First-principles data

Q: What does PBEsol+DMFT give for Sc₂Fe₁₇ (R3̄m)?
A: The calculated band-gap energy is 0.00 eV.

Q: What does HSEsol give for Pt₄Te (P4̄2₁c)?
A: The calculated band-gap energy is 0.00 eV.

Q: What does LAK give for MgHfBi (P4/nmm)?
A: The calculated band-gap energy is 0.00 eV.

Experiment gives unstrained Xe (solid) a band gap of 9.28 eV (Wannier exciton series limit, exciton absorption spectra).
Task: estimate the HSE06+D3 result for xenon (Im3̄m) ([001]–[110] shear strain: +3.6%).
Answer: calculated band-gap energy 7.34 eV